Compound	Space group	System	Functional	Remark	Result
tetragonal ScZr3Sn2	P-4m2	neutral interstitial C atom, 24-atom supercell	r²SCAN+SOC	-	density of electronic states g(E) within roughly 0.4 eV on either side of the Fermi level 0.681 states/eV per atom
tetragonal CdGa2SiAs4	I-42m	-	vdW-DF3-opt2	-	average volume per atom 24 A^3/atom
Fe3Ni3Pt	I4mm	-	EV93	-	density of electronic states g(E) within roughly 0.4 eV on either side of the Fermi level 0.945 states/eV per atom; spin polarization near the Fermi level -59.67 %; maximum local spin moment 2.858 μB
hexagonal YbCu2	P6_3/mmc	neutral Yb vacancy defect, 36-atom supercell	DFT (PBEsol)	doubtful: the average over energy may be far from the value at the Fermi level itself, and can even change the other way	density of electronic states g(E) within roughly 0.4 eV on either side of the Fermi level 2.913 states/eV per atom
monoclinic ordered Mg0.125Cd0.75Hg0.125Te	Pm	-	PBEsol+D3	-	computed widest band gap in the vicinity of the Fermi level 0.578 eV; computed occupied-unoccupied gap 0.578 eV
orthorhombic SrCuCo2F8	Cmmm	-	DFT (r2SCAN)	doubtful	hole effective mass m_h* harmonically averaged over directions 9.102 mₑ
cubic ZnPb3Se4	Pm-3m	-	DFT (r2SCAN)	-	isotropic shear modulus μ (Hill approximation) 28.55 GPa; polycrystalline Young's modulus (Hill) 72.78 GPa; Poisson's ratio (Voigt–Reuss–Hill average) 0.274; longitudinal wave speed c_L in a polycrystal 3.463 km s⁻¹; transverse acoustic velocity v_T in polycrystalline form 1.931 km s⁻¹; Θ_D (elastic) 212.9 K
rhombohedral RhPt	R-3m	(10-11) slab, t_film = 7.0 Å	hybrid DFT (HSE06)	-	vacuum work function 5.3 eV
orthorhombic GaSBr	Pmn2_1	-	rVV10	-	effective mass of electrons 0.28 mₑ
tetragonal Mg3AgCu2	P4/mmm	-	DFT (PBEsol)	-	density of electronic states g(E) within roughly 0.4 eV on either side of the Fermi level 0.300 states/eV per atom
tetragonal ordered BeGe0.5Si0.5P2	I-4	-	hybrid DFT (HSE06)	-	average volume per atom 17 A^3/atom
NiAs-type SnCu	-	substitutional As impurity at the Cu site, 12.5% As doping	HSEsol	-	density of electronic states g(E) within roughly 0.4 eV on either side of the Fermi level 0.311 states/eV per atom
α-NbPd3	-	substitutional Li impurity at the Pd site (site 1 of 2), 6.67% Li doping	r²SCAN+SOC	-	density of electronic states g(E) within roughly 0.4 eV on either side of the Fermi level 0.504 states/eV per atom
BaSrPd2Te2	Pc	-	DFT-LDA	doubtful: it includes the strain energy of another functional's geometry	excess enthalpy over a mechanical mixture of I41md BaPdTe and I41md SrPdTe 6.040 meV atom⁻¹
PbCd3Se3S	Cm	-	PET-MAD-S 1.6 (machine-learned potential)	-	bulk modulus K 33 GPa
hexagonal YPtP	P-6m2	-	PET-MAD-S 1.6 (machine-learned potential)	-	average volume per atom 19 A^3/atom